Calculated properties

- amorphous InGaZnO4 (cooled at 3 K/ps), O atom (of those within 4 Å) whose 1s level changes most at an O vacancy (charge +2): r2SCAN with a full core hole (remark: such values missed their lab check; a learned potential made the glass; some sites aren't minima in HSE06; some sites include a lasting rearrangement of the glass) mean O K-edge center-of-mass shift with respect to the defect-free structure at the same site, 3 sites bonded to 3 In -0.08 eV, shift of the O K-edge absorption centroid relative to the same atom without the defect, mean over the 3 sites bonded to 1 In, 2 Ga and 1 Zn 0.03 eV, shift of the O K-edge absorption centroid relative to the same atom without the defect, mean over the 4 sites bonded to 1 In, 1 Ga and 1 Zn 0.04 eV, shift of the O K-edge absorption centroid relative to the same atom without the defect, mean over the 4 sites bonded to 1 In, 1 Ga and 2 Zn -0.21 eV
- amorphous Ga-Zn mixed oxide with a molar Ga-to-Zn ratio of 1:5, hydroxyl's O at interstitial H (charge +1): r2SCAN with a full core hole (remark: such values missed their lab check; a learned potential made the glass; some sites include a lasting rearrangement of the glass) mean O K-edge XAS centroid shift over 28 sites, relative to the same atom in the defect-free structure 0.86 eV, change in centroid energy of an atom's O K-edge absorption on introducing the defect, lowest of 28 sites 0.53 eV, ΔE_centroid (O K-edge XAS, same atom with defect minus without, max over 28 sites) 1.36 eV, 1σ spread in the O K-edge centroid shift across 28 sites 0.22 eV, O K-edge absorption centroid shift relative to the same atom without the defect, averaged over the 5 sites coordinated by 1 Ga and 2 Zn 0.86 eV, mean O K-edge center-of-mass shift with respect to the defect-free structure at the same site, 19 sites bonded to 3 Zn 0.84 eV